DD-PBE0 run on GaBr₂I (No. 12), at 6 gigapascals finished: calculated bandgap = 3.93 eV
TM run on Sr2LuFeO6 (Fm-3m), -1% biaxial strain in the (001) plane (remark: not the ground state) finished: largest single-site spin moment (m_max) = 2.330 Bohr magnetons
MS1 run on NiCu6Ge (P-6m2) finished: average DOS within approximately ±0.2 eV of the Fermi level = 0.352 states/eV per atom
DFT-r2SCAN run on GeSi₄C (No. 44), +2.4% strain applied along the [010] axis finished: average DOS within approximately ±0.2 eV of the Fermi level = 0.016 states/eV per atom, E_strain = 6.671 meV/atom, uniaxial stress (tension positive) = 5.173 GPa
BEEF-vdW run on In₃AlAs₂Sb₂ (No. 115) finished: mean atomic volume = 31.7 A^3/atom
DFT-PBEsol run on Zr₄PSe₅ (No. 12), (001)-plane biaxial strain: +0.8% finished: mean atomic volume = 22.4 A^3/atom
r2SCAN+D3(BJ) run on TaPtS₄ (No. 10), at 0.5 gigapascals finished: cell parameter a = 5.604 Å, b lattice parameter = 3.503 Å, lattice parameter c = 5.992 Å, theoretical density = 7.119 g/cm3, mean nearest-neighbour distance = 2.420 Å, shortest Pt–neighbor distance in the first coordination shell = 2.417 Å
DFT-r2SCAN run on TiZnPt₁₀P₂ (No. 139) finished: theoretical density = 16.71 g/cm3, mean nearest-neighbour distance = 2.539 Å, cell parameter a = 5.560 Å, lattice parameter c = 13.67 Å, average Zn-site bond length (12 nearest neighbors) = 2.787 Å
DFT-r2SCAN run on L12 PtNi3 (Pm-3m) finished: 589 nm reflectivity = 69.36 %, optical constant n at 589 nm = 2.507, k (589 nm) = 4.520, optical constant n at 193 nm = 1.332, k (193 nm) = 1.661
DFT-HSE06 run on ZnCd3S4 (Pm) finished: calculated bandgap = 2.36 eV
DFT-PBEsol run on Hf₆Zn₄CdSi (No. 65) finished: average DOS within approximately ±0.4 eV of the Fermi level = 0.699 states/eV per atom, G_VRH = 44.29 GPa, E_VRH = 118.3 GPa, Poisson's ratio νH in the Hill approximation = 0.336, longitudinal sound velocity vl (polycrystalline) = 3.942 km/s, transverse elastic wave velocity in the polycrystal = 1.959 km/s
PET-OMat-S (machine-learned potential) run on YPt₂Si (No. 194) finished: stiffness matrix element C44 = 59.83 GPa, Poisson's ratio νH in the Hill approximation = 0.335, longitudinal sound velocity vl (polycrystalline) = 4.204 km/s, transverse elastic wave velocity in the polycrystal = 2.092 km/s, elastic-constant Debye temperature TD = 264.6 K
HSE06+BSE run on Cs₃NbO₄ (No. 44) finished: lowest direct exciton binding energy = 0.796 eV, index of refraction n at a wavelength of 589 nm accounting for electron-hole attraction = 1.814
DFT-PBEsol run on CsRbHg₄As₂ (No. 25) finished: lowest zone-center optical phonon frequency (negative if imaginary) = 21.99 cm^-1
SevenNet-0 (machine-learned potential) run on V₆SnGe (No. 200) finished: mean atomic volume = 14.4 A^3/atom
DFT-HSE06 run on MgBeCd₄Se₆ (No. 156), in the MgBeZn₄Se₆ lattice finished: calculated direct gap Eg,dir = 2.207 eV